Simulation summary

According to G0W0@r2SCAN, CsBa3(CN2)(N3)F4 (space group No. 67) has a theoretical Eg (G0W0) of 5.62 eV.
According to r2SCAN, a (110)-oriented CaNiGe2 surface (space group No. 63) (remark: on (110), next to Ni) has a kinetic barrier to dissociative adsorption of H2 gas with the r2SCAN meta-GGA of 0.29 eV, a kinetic barrier to dissociation of surface-bound H2 with the r2SCAN meta-GGA of 0.41 eV and a r²SCAN transition state energy for dissociative chemisorption of H2 of 0.29 eV.
At the spin-polarised G0W0@r2SCAN level, NiTeO3 (space group No. 173) (start: r²SCAN) shows a lowest empty d level relative to the conduction band minimum (G0W0 on top of r²SCAN) of 0.00 eV.
At the r2SCAN level, MgFe7Sc15InS32 (space group No. 160) shows a magnetic moment of 0.1 Bohr magnetons per atom.
According to r2SCANh, Mg11BeSi12As24 (space group No. 1) has a formation energy per atom of -0.4 eV/atom.
According to r2SCAN+rVV10, Hf5Pt2Cu3In3Sn2 (space group No. 5) has a modulus of rigidity of 72 GPa and a tensile modulus of 182 GPa.
At the r2SCAN+U level, a (001)-oriented BaW2O6 surface (space group No. 12) shows a surface energy σ of 0.7 J/m2.
At the r2SCAN level, a (112)-oriented Na2BiSbO6 surface (space group No. 34) (remark: may be polar) shows a surface energy σ of 1.0 J/m2.
According to r2SCAN, Ta3V10S24 (space group Cm) has an average volume per atom of 19 Å^3/atom.
According to r2SCAN, RbReO3S (space group No. 14) has a formation energy per atom of -1.7 eV/atom.
According to r2SCAN, SrPt4P6 (space group No. 148) has a theoretical density of 9.13 g cm⁻³, a ΔE vs. competing phases of 20 meV per atom and a cohesive energy (E_coh) of 4.99 eV/atom.
At the r2SCAN+rVV10 level, a (0001)-oriented Ba5Ru2O9I2 surface (space group No. 194) shows an ionization potential of 5.4 eV.